HSE06+D3 gives Cl2OSe in P2_1/m, monoclinic a crystal density of 2.535 g/cc, a mean NN distance of 1.902 Å, a b-axis lattice constant of 10.80 Å, a conventional unit-cell parameter β of 94.20 deg and an avg. 1NN shell distance (Cl site) of 2.204 Å.
DFT (PBEsol) gives Co3Ni2Ru3 in Immm, orthorhombic a crystal density of 10.83 g/cc, a mean NN distance of 2.509 Å, a lattice parameter a of 3.551 Å, a b-axis lattice constant of 3.580 Å, a unit cell dimension c of 14.42 Å and an avg. 1NN shell distance (Ru site) of 2.641 Å.